At the GW (G0W0@PBEsol) level, ordered Al0.25Ga0.75P (P-43m, No. 215) shows a calculated Eg^dir of 2.078 eV.

According to r²SCAN, K2SnGeCl6 (Pm) (+0.75% biaxial strain in the (100) plane) has a calculated Eg^dir of 3.482 eV.

According to GGA-PBE, ordered Hg0.5Zn0.5S (P3m1, No. 156) (-0.5% biaxial strain in the (10-10) plane) has a calculated Eg^dir of 0.557 eV.

According to GGA-PBEsol, TaVO5 (P2/m, No. 10) (+1% biaxial strain in the (001) plane) has a calculated Eg^dir of 1.400 eV.